{"formula": "vacuum-separated ZrO₂ (001) slab containing 6 cation planes and constructed from the tetragonal structure (space group P42/nmc)", "case": "Miller indices referred to a 3.6 × 3.6 × 5.2 Å cell, 2 NH₃ adsorbed per 26 Å² surface cell on each side", "xc": "r2SCAN+rVV10", "remark": "not checked against measurements; it may have no barrier to the lower form; only metastable", "relative energy (vs. this slab's lowest-energy structure found) [meV per cation]": 29}